Relaxed structures from a DFT study of interstitial Be at the threading mixed (a+c) dislocation in GaN (P63mc)

They can include metastable forms and reference structures, such as a clean host or a free molecule. Learned potentials proposed many of the starting structures, and made any amorphous part.

The defect in the dipole's cell (BeGa336N336), relaxed in r2SCAN:
673
Lattice="19.2073 -19.3712 2.4399 18.9034 19.3712 -3.2153 0 0 10.3674" pbc="T T T"
N 13.781 12.06 -1.976
N 21.733 9.212 -1.757
N 17.017 11.976 -1.77
N 23.37 11.991 -1.769
N 20.217 11.975 -1.706
N 15.64 14.809 -1.65
N 18.824 14.755 -1.577
N 21.98 14.758 -1.592
Ga 28.043 7.454 -1.524
Ga 13.71 10.155 -1.438
Ga 26.462 10.165 -1.371
N 20.681 17.538 -1.381
N 17.526 17.563 -1.366
Ga 15.309 7.289 -1.33
Ga 26.621 4.713 -1.163
Ga 24.92 7.423 -1.211
Ga 16.93 10.104 -1.199
Ga 23.32 10.156 -1.163
Ga 15.421 12.926 -1.158
Ga 24.963 12.919 -1.166
Ga 18.559 7.345 -1.113
Ga 21.764 7.389 -1.08
Ga 20.143 10.127 -1.108
Ga 23.495 4.659 -0.967
Ga 18.632 12.889 -1.047
Ga 21.814 12.905 -1.047
Ga 20.324 4.615 -0.924
Ga 17.268 15.688 -0.888
Ga 20.431 15.673 -0.877
Ga 25.407 1.953 -0.763
Ga 28.617 2.056 -0.843
Ga 22.261 1.879 -0.682
Ga 19.136 18.45 -0.655
Ga 35.349 0.951 -0.599
Ga 32.159 1.183 -0.643
Ga 19.11 1.832 -0.65
N 32.613 4.812 -0.397
N 7.09 4.657 -0.262
Ga 12.842 0.549 -0.127
Ga 34.168 3.746 -0.118
N 10.365 4.592 -0.086
Ga 9.887 0.854 0.045
N 8.869 7.417 -0.038
Ga 3.589 0.927 0.08
Ga 6.747 0.924 0.061
N 29.532 4.833 0.231
N 10.539 10.232 0.157
Ga 16.759 -3.796 0.292
Ga 5.455 3.708 0.281
N 12.13 7.333 0.272
Ga 8.663 3.68 0.352
N 13.742 4.408 0.444
N 27.977 7.484 0.417
Ga 7.217 6.487 0.469
N 13.756 10.163 0.525
N 31.609 -4.344 0.558
Ga 11.934 3.588 0.582
Ga 31.198 4.21 0.636
N 15.343 7.275 0.639
N 26.414 10.19 0.573
N 12.198 -4.773 0.721
Ga 10.433 6.431 0.674
N 24.896 7.42 0.735
Ga 15.389 -6.59 0.816
N 26.59 4.695 0.779
N 18.575 7.327 0.848
N 16.946 10.112 0.764
N 20.138 10.131 0.847
N 23.295 10.168 0.786
N 15.429 12.955 0.802
N 24.916 12.952 0.782
N 10.649 -7.44 0.88
N 17.118 4.505 0.932
Ga 29.6 6.636 0.868
N 21.764 7.377 0.873
Ga 12.098 9.217 0.94
N 18.619 12.912 0.91
N 21.784 12.93 0.905
Ga 31.369 -6.285 1.004
N 20.349 4.584 1.035
N 23.508 4.633 0.983
N 33.592 -1.682 1.082
N 28.714 2.013 1.121
Ga 13.681 6.298 1.065
Ga 28.024 9.285 1.055
N 17.231 15.727 1.061
N 20.389 15.711 1.075
N 7.568 -7.387 1.242
Ga 13.837 -4.056 1.177
N 30.574 -1.471 1.157
N 25.468 1.906 1.192
Ga 13.737 12.045 1.239
Ga 12.279 -6.583 1.328
N 9.238 -4.665 1.273
Be 30.585 -3.219 1.254
N 32.153 1.225 1.323
N 15.987 1.654 1.34
N 19.14 1.788 1.308
N 22.3 1.845 1.274
Ga 26.504 6.537 1.295
Ga 15.304 9.163 1.264
Ga 24.892 9.25 1.344
N 19.087 18.496 1.297
N 27.296 -0.761 1.418
N 35.364 1.01 1.36
Ga 28.188 3.846 1.358
Ga 16.961 6.395 1.43
Ga 10.699 -9.24 1.492
N 6.191 -4.606 1.517
Ga 33.321 -3.57 1.474
N 24.172 -0.9 1.523
Ga 23.372 6.486 1.508
Ga 18.536 9.191 1.451
Ga 21.736 9.223 1.475
Ga 16.986 11.967 1.452
Ga 20.199 11.97 1.523
Ga 23.369 11.991 1.466
N 29.013 -3.48 1.576
N 11.202 -1.98 1.564
N 21.026 -0.953 1.603
Ga 15.567 3.529 1.575
Ga 25.117 3.754 1.639
Ga 20.195 6.449 1.555
Ga 18.786 14.741 1.649
Ga 21.956 14.747 1.639
Ga 15.567 14.787 1.588
N 8.075 -1.843 1.698
N 14.743 -1.358 1.69
N 17.864 -1.047 1.693
Ga 18.791 3.657 1.731
Ga 21.979 3.706 1.738
Ga 9.177 -6.501 1.784
N 26.07 -3.652 1.8
N 4.929 -1.826 1.79
Ga 35.206 -0.875 1.816
N 12.821 0.581 1.803
N 34.119 3.802 1.818
Ga 20.647 17.516 1.848
Ga 10.838 -3.817 1.852
N 22.935 -3.7 1.856
Ga 32.115 -0.674 1.88
Ga 27.136 1.096 1.9
Ga 17.482 17.529 1.861
N 19.816 -3.744 1.972
N 9.9 0.894 1.996
Ga 20.772 0.919 2.032
N 3.613 0.951 2.035
N 6.771 0.951 2.015
Ga 23.935 0.969 1.969
N 23.075 -14.722 2.137
N 21.592 -6.492 2.141
N 24.782 -6.462 2.101
Ga 7.789 -3.701 2.15
Ga 28.89 -1.622 2.133
Ga 17.64 0.841 2.081
Ga 30.488 1.902 2.11
Ga 33.832 1.938 2.131
N 19.901 -14.73 2.202
N 23.256 -9.233 2.237
N 28.033 -6.427 2.248
N 16.74 -3.878 2.227
Ga 25.805 -1.767 2.218
Ga 14.642 0.588 2.241
N 5.479 3.731 2.239
N 21.625 -11.987 2.266
N 24.827 -11.967 2.255
N 20.08 -9.258 2.337
N 26.478 -9.202 2.308
N 18.454 -6.542 2.341
Ga 4.673 -3.685 2.287
Ga 22.654 -1.829 2.301
N 8.693 3.713 2.315
N 16.777 -14.682 2.39
N 18.468 -11.984 2.425
Ga 19.509 -1.878 2.395
Ga 12.869 -1.387 2.401
Ga 9.714 -0.991 2.395
N 31.046 3.783 2.448
N 7.24 6.505 2.429
Ga 16.364 -2.032 2.512
Ga 3.385 -0.916 2.527
Ga 6.544 -0.919 2.474
N 11.963 3.611 2.539
Ga 19.629 -18.452 2.561
N 16.935 -9.261 2.601
Ga 21.424 -4.626 2.631
Ga 24.556 -4.583 2.562
Ga 27.743 -4.535 2.558
N 10.467 6.445 2.641
Ga 21.485 -15.683 2.741
N 15.349 -11.932 2.738
Ga 11.562 1.715 2.725
Ga 8.393 1.833 2.744
Ga 5.228 1.862 2.735
Ga 23.211 -7.374 2.797
N 15.332 -6.563 2.755
Ga 18.351 -4.687 2.824
Ga 2.061 1.849 2.761
N 29.549 6.54 2.805
Ga 18.343 -15.689 2.851
Ga 20.062 -12.927 2.941
Ga 23.224 -12.904 2.857
Ga 21.687 -10.158 2.922
Ga 24.868 -10.121 2.902
Ga 20.067 -7.419 2.917
Ga 26.423 -7.326 2.853
N 31.42 -6.295 2.938
Ga 32.692 4.652 2.869
N 12.129 9.201 2.914
N 13.79 -9.242 3
N 13.718 -3.774 2.994
Ga 7.108 4.632 2.96
N 13.738 6.301 3.044
N 27.98 9.244 2.994
Ga 18.545 -10.176 3.103
Ga 28.092 -10.086 3.059
Ga 10.364 4.548 3.126
Ga 16.938 -12.906 3.172
N 12.213 -11.895 3.19
Ga 16.959 -7.445 3.214
Ga 29.743 -7.24 3.222
N 26.455 6.487 3.238
Ga 8.857 7.406 3.177
N 15.354 9.135 3.234
N 13.823 11.964 3.21
N 12.217 -6.525 3.267
Ga 15.303 -4.724 3.312
N 28.101 3.743 3.303
N 24.869 9.23 3.289
Ga 15.419 -10.142 3.435
N 10.643 -9.206 3.433
N 33.26 -3.529 3.407
N 16.994 6.37 3.395
N 18.559 9.181 3.411
N 21.735 9.211 3.427
Ga 10.507 10.234 3.364
N 17.029 11.966 3.415
N 23.372 11.99 3.415
N 15.531 3.525 3.523
Ga 29.672 4.768 3.51
N 20.191 6.424 3.511
N 23.344 6.454 3.457
Ga 12.082 7.308 3.48
N 20.222 11.973 3.478
N 15.72 14.81 3.542
Ga 13.855 -12.777 3.586
N 25.056 3.703 3.583
N 18.852 14.755 3.605
N 21.99 14.758 3.59
Ga 13.839 -7.446 3.66
N 9.116 -6.459 3.727
N 18.759 3.622 3.69
N 21.935 3.663 3.691
Ga 13.764 4.425 3.673
Ga 28.041 7.454 3.664
Ga 13.73 10.109 3.732
N 10.74 -3.732 3.786
N 35.152 -0.821 3.767
N 32.098 -0.616 3.814
N 27.033 1.03 3.845
Ga 26.463 10.165 3.814
N 20.679 17.539 3.803
N 17.515 17.568 3.819
Ga 12.272 -10.103 3.859
N 23.864 0.916 3.922
N 30.295 1.355 3.923
Ga 15.317 7.272 3.852
Ga 12.351 -4.725 3.967
Ga 31.5 -4.339 3.984
N 28.842 -1.633 4.04
N 17.592 0.795 4.03
N 20.716 0.868 3.985
Ga 26.614 4.715 4.026
Ga 24.919 7.424 3.974
Ga 16.933 10.098 3.981
Ga 23.321 10.156 4.02
Ga 15.422 12.928 3.996
Ga 24.965 12.918 4.017
Ga 10.717 -7.414 4.125
N 7.721 -3.65 4.094
N 33.835 2.051 4.082
Ga 17.08 4.552 4.147
Ga 18.562 7.341 4.07
Ga 21.765 7.387 4.104
Ga 20.145 10.125 4.075
Ga 18.635 12.89 4.13
Ga 21.817 12.905 4.135
N 4.619 -3.643 4.236
N 25.739 -1.822 4.167
N 14.603 0.556 4.173
Ga 23.495 4.657 4.217
N 19.453 -1.938 4.349
N 22.593 -1.885 4.253
Ga 33.514 -1.764 4.302
N 12.815 -1.317 4.335
Ga 28.568 2.067 4.347
Ga 20.325 4.613 4.26
Ga 17.296 15.686 4.284
Ga 20.443 15.673 4.305
N 6.485 -0.871 4.429
N 9.654 -0.938 4.354
Ga 25.407 1.939 4.419
N 19.647 -18.421 4.517
Ga 7.592 -7.382 4.485
Ga 9.269 -4.688 4.518
N 24.524 -4.626 4.511
N 27.718 -4.554 4.499
N 16.359 -2.116 4.461
N 3.332 -0.872 4.479
Ga 19.112 1.829 4.534
Ga 22.263 1.875 4.501
Ga 19.13 18.453 4.525
N 21.368 -4.674 4.579
Ga 30.292 -0.562 4.555
Ga 35.357 0.956 4.591
Ga 32.223 1.188 4.598
Ga 15.967 1.727 4.563
N 21.499 -15.659 4.695
Ga 27.243 -0.754 4.677
N 11.5 1.8 4.683
N 2.014 1.891 4.714
N 5.184 1.903 4.689
N 8.354 1.883 4.7
N 18.34 -15.656 4.8
N 23.232 -12.888 4.812
N 23.188 -7.395 4.751
N 26.431 -7.343 4.815
N 18.267 -4.753 4.767
Ga 6.183 -4.618 4.754
Ga 11.149 -2.066 4.798
Ga 21.002 -0.918 4.832
Ga 24.143 -0.875 4.755
N 32.549 4.741 4.797
N 20.049 -12.912 4.891
N 21.669 -10.159 4.872
N 24.875 -10.118 4.859
N 20.016 -7.445 4.865
Ga 29.326 -3.49 4.915
Ga 8.043 -1.874 4.926
Ga 14.716 -1.277 4.929
Ga 17.845 -0.988 4.916
N 7.09 4.658 4.922
N 18.502 -10.183 5.048
N 28.122 -10.088 5.027
Ga 26.093 -3.619 5.029
Ga 4.898 -1.846 5.019
N 16.895 -12.895 5.115
Ga 22.926 -3.673 5.086
Ga 12.843 0.548 5.057
Ga 34.162 3.746 5.074
N 10.365 4.592 5.099
N 8.872 7.42 5.146
N 16.882 -7.487 5.157
N 29.773 -7.248 5.197
N 15.179 -4.822 5.248
Ga 19.808 -3.709 5.206
Ga 6.747 0.924 5.245
Ga 9.887 0.854 5.229
Ga 18.103 -17.518 5.272
Ga 24.774 -6.428 5.323
Ga 3.589 0.927 5.264
N 10.547 10.241 5.343
Ga 19.952 -14.764 5.437
Ga 23.11 -14.746 5.366
N 15.349 -10.183 5.377
Ga 21.594 -6.467 5.372
N 29.563 4.786 5.44
N 13.755 -12.88 5.526
Ga 21.655 -11.995 5.499
Ga 24.838 -11.969 5.481
Ga 23.263 -9.217 5.465
Ga 26.471 -9.18 5.532
Ga 28.029 -6.365 5.45
Ga 16.763 -3.798 5.476
Ga 5.455 3.708 5.465
Ga 8.664 3.68 5.536
N 12.131 7.333 5.457
Ga 16.844 -14.743 5.626
Ga 20.105 -9.25 5.574
N 13.76 -7.49 5.599
Ga 18.474 -6.517 5.583
N 13.743 4.407 5.629
N 27.987 7.468 5.602
Ga 18.515 -12.007 5.664
Ga 7.218 6.489 5.652
N 13.764 10.142 5.711
N 12.207 -10.147 5.797
Ga 16.976 -9.281 5.845
N 31.961 -4.603 5.795
Ga 11.934 3.588 5.766
N 15.346 7.269 5.825
N 26.419 10.184 5.757
N 12.2 -4.774 5.904
Ga 31.182 4.033 5.911
Ga 10.433 6.431 5.859
N 24.899 7.418 5.919
N 16.949 10.104 5.947
Ga 15.398 -11.993 5.987
Ga 15.39 -6.591 6
N 26.595 4.689 5.968
N 18.577 7.324 6.032
N 20.14 10.13 6.031
N 23.298 10.166 5.97
N 15.441 12.943 5.975
N 24.919 12.95 5.965
N 10.651 -7.441 6.064
N 17.118 4.503 6.116
Ga 29.611 6.601 6.053
N 21.765 7.376 6.057
Ga 12.094 9.215 6.126
N 18.625 12.912 6.092
N 21.787 12.93 6.088
Ga 13.845 -9.276 6.245
Ga 31.459 -6.328 6.17
N 20.348 4.583 6.219
N 23.505 4.634 6.167
Ga 13.681 6.297 6.25
Ga 28.028 9.273 6.238
N 17.261 15.729 6.246
N 33.545 -1.719 6.26
N 28.631 1.998 6.289
N 20.399 15.711 6.26
Ga 12.279 -11.937 6.434
N 7.57 -7.388 6.426
Ga 13.839 -4.057 6.36
N 25.439 1.906 6.374
Ga 13.788 11.981 6.428
Ga 12.28 -6.584 6.512
N 9.24 -4.666 6.457
N 30.29 -0.565 6.482
N 32.228 1.29 6.521
N 15.985 1.654 6.523
N 19.135 1.787 6.491
N 22.289 1.846 6.457
Ga 26.507 6.532 6.479
Ga 15.312 9.15 6.452
Ga 24.895 9.248 6.527
N 19.096 18.497 6.478
Ga 33.319 -3.637 6.625
N 27.241 -0.775 6.614
N 35.363 1.015 6.551
Ga 28.189 3.826 6.561
Ga 16.963 6.392 6.615
Ga 18.54 9.187 6.634
Ga 16.999 11.957 6.63
Ga 23.371 11.989 6.649
Ga 10.701 -9.241 6.677
N 6.195 -4.607 6.7
N 11.201 -1.98 6.747
N 24.153 -0.902 6.709
Ga 20.196 6.448 6.739
Ga 23.373 6.486 6.692
Ga 21.738 9.222 6.659
Ga 20.204 11.968 6.705
N 21.018 -0.954 6.787
Ga 15.564 3.53 6.757
Ga 25.113 3.753 6.82
Ga 18.807 14.736 6.834
Ga 21.963 14.746 6.824
Ga 15.649 14.765 6.756
N 29.157 -3.467 6.851
N 8.075 -1.843 6.882
N 14.741 -1.358 6.873
N 17.86 -1.047 6.877
Ga 18.789 3.657 6.915
Ga 21.977 3.706 6.921
Ga 9.179 -6.502 6.968
Ga 10.839 -3.818 7.035
N 22.929 -3.703 7.038
N 26.057 -3.652 6.98
N 4.929 -1.825 6.973
Ga 35.179 -0.878 6.985
Ga 32.112 -0.682 7.026
N 12.82 0.581 6.986
N 34.137 3.833 7.008
Ga 17.498 17.534 7.045
Ga 20.654 17.518 7.032
Ga 27.087 1.074 7.075
Ga 30.321 1.347 7.144
N 18.058 -17.466 7.225
N 19.813 -3.746 7.155
Ga 28.9 -1.66 7.209
N 9.901 0.895 7.18
Ga 20.764 0.918 7.216
N 3.614 0.951 7.219
N 6.771 0.951 7.199
Ga 23.918 0.965 7.151
N 23.075 -14.721 7.32
N 21.592 -6.495 7.325
N 24.784 -6.466 7.283
Ga 7.792 -3.701 7.333
Ga 17.637 0.84 7.264
Ga 33.838 1.976 7.335
N 19.899 -14.729 7.386
N 21.624 -11.988 7.449
N 24.828 -11.965 7.439
N 23.255 -9.234 7.419
N 28.048 -6.418 7.42
N 16.738 -3.88 7.411
Ga 25.785 -1.778 7.395
Ga 14.641 0.588 7.425
N 5.48 3.731 7.423
N 20.077 -9.26 7.521
N 26.482 -9.195 7.493
N 18.452 -6.546 7.526
Ga 4.678 -3.685 7.471
Ga 22.642 -1.834 7.481
N 8.694 3.715 7.499
N 16.768 -14.683 7.57
N 18.463 -11.987 7.608
Ga 27.771 -4.488 7.631
Ga 19.503 -1.88 7.578
Ga 12.868 -1.386 7.584
Ga 9.714 -0.991 7.579
N 7.24 6.506 7.613
Ga 19.63 -18.453 7.745
Ga 24.551 -4.588 7.725
Ga 16.361 -2.034 7.696
Ga 3.384 -0.915 7.709
Ga 6.544 -0.919 7.658
N 11.963 3.614 7.723
N 31.074 3.76 7.733
N 16.926 -9.271 7.786
Ga 21.42 -4.629 7.811
N 10.469 6.451 7.825
Ga 21.483 -15.683 7.925
N 15.327 -11.958 7.926
N 15.33 -6.566 7.938
Ga 11.562 1.717 7.909
Ga 2.062 1.849 7.945
Ga 8.393 1.834 7.928
Ga 5.228 1.862 7.918
Ga 18.339 -15.687 8.035
Ga 23.224 -12.903 8.04
Ga 23.212 -7.376 7.979
Ga 26.432 -7.311 8.027
Ga 18.348 -4.691 8.007
Ga 32.684 4.686 8.038
N 29.547 6.548 7.987
Ga 20.059 -12.927 8.125
Ga 21.687 -10.159 8.104
Ga 24.87 -10.118 8.083
Ga 20.066 -7.421 8.101
Ga 7.109 4.632 8.143
N 12.125 9.224 8.099
Ga 28.093 -10.083 8.239
N 13.786 -9.249 8.183
N 31.441 -6.327 8.173
N 13.718 -3.776 8.178
N 13.736 6.31 8.227
N 27.978 9.245 8.177
Ga 18.542 -10.178 8.287
Ga 10.365 4.552 8.31
Ga 16.932 -12.908 8.357
N 12.206 -11.906 8.371
Ga 16.955 -7.452 8.398
Ga 29.7 -7.235 8.396
N 26.457 6.486 8.422
Ga 8.857 7.408 8.361
N 15.334 9.167 8.421
N 12.216 -6.528 8.451
Ga 15.302 -4.728 8.496
N 28.106 3.73 8.5
N 24.868 9.23 8.473
Ga 15.408 -10.159 8.618
N 10.645 -9.211 8.618
N 33.324 -3.556 8.599
N 16.987 6.38 8.579
N 23.343 6.456 8.641
N 18.554 9.186 8.594
Ga 10.496 10.242 8.552
N 15.529 3.53 8.705
Ga 29.688 4.755 8.656
N 20.188 6.427 8.694
Ga 12.083 7.32 8.665
Ga 13.824 -12.828 8.764
Ga 13.837 -7.452 8.843
N 25.056 3.708 8.766
N 9.118 -6.461 8.91
N 35.168 -0.829 8.938
N 18.756 3.626 8.873
N 21.934 3.666 8.875
Ga 13.763 4.431 8.857
Ga 12.27 -10.115 9.044
Ga 31.812 -4.612 9.015
N 10.741 -3.733 8.969
N 32.136 -0.662 8.956
N 27.039 1.054 9.035
N 23.865 0.922 9.108
N 30.267 1.21 9.101
Ga 12.351 -4.727 9.151
N 28.796 -1.625 9.176
N 17.591 0.797 9.214
N 20.715 0.871 9.169
Ga 10.717 -7.419 9.309
N 7.723 -3.651 9.278
N 33.812 2.044 9.292
Ga 17.077 4.557 9.33
N 4.623 -3.643 9.421
N 22.584 -1.883 9.436
N 25.726 -1.818 9.363
N 14.603 0.557 9.357
N 19.448 -1.936 9.532
Ga 33.55 -1.76 9.502
N 12.815 -1.316 9.519
N 9.655 -0.938 9.537
N 27.576 -4.622 9.605
N 16.357 -2.115 9.645
N 6.487 -0.871 9.612
N 19.65 -18.419 9.701
Ga 7.595 -7.387 9.668
Ga 9.27 -4.69 9.702
N 24.46 -4.649 9.683
N 3.336 -0.872 9.662
Ga 30.366 -0.73 9.732
Ga 15.965 1.73 9.746
N 21.347 -4.678 9.761
Ga 27.209 -0.699 9.841
N 21.501 -15.66 9.878
N 23.176 -7.404 9.934
N 18.26 -4.752 9.95
Ga 6.186 -4.62 9.938
Ga 24.126 -0.865 9.939
N 11.499 1.801 9.866
N 2.013 1.89 9.898
N 5.184 1.903 9.873
N 8.354 1.882 9.883
N 18.344 -15.654 9.984
N 23.232 -12.89 9.995
N 24.87 -10.122 10.041
N 20.012 -7.446 10.048
N 26.412 -7.351 9.995
Ga 11.15 -2.067 9.982
Ga 20.995 -0.915 10.016
N 20.051 -12.912 10.074
N 21.667 -10.162 10.055
Ga 28.689 -3.258 10.11
Ga 8.044 -1.875 10.11
Ga 14.715 -1.276 10.113
Ga 17.842 -0.985 10.1
N 18.504 -10.179 10.231
N 28.12 -10.083 10.208
Ga 25.961 -3.629 10.216
Ga 4.901 -1.846 10.203
N 16.904 -12.884 10.298
N 16.882 -7.483 10.34
Ga 22.888 -3.671 10.273
N 29.737 -7.223 10.373
N 15.176 -4.821 10.432
Ga 19.795 -3.707 10.391
Ga 18.103 -17.518 10.455
Ga 23.112 -14.747 10.55
Ga 24.755 -6.443 10.51
Ga 19.955 -14.764 10.62
N 15.354 -10.171 10.558
Ga 23.259 -9.223 10.65
Ga 21.587 -6.469 10.556
N 13.766 -12.848 10.701
Ga 21.656 -11.997 10.683
Ga 24.837 -11.972 10.665
Ga 26.462 -9.187 10.714
Ga 27.987 -6.386 10.657
Ga 16.856 -14.729 10.813
Ga 18.521 -12.001 10.848
Ga 20.105 -9.249 10.758
N 13.76 -7.488 10.783
Ga 18.473 -6.515 10.766
N 12.206 -10.143 10.983
Ga 16.979 -9.275 11.027
Ga 15.405 -11.979 11.163
Ga 13.846 -9.274 11.427
Ga 12.279 -11.936 11.613
N 18.053 -17.468 12.409
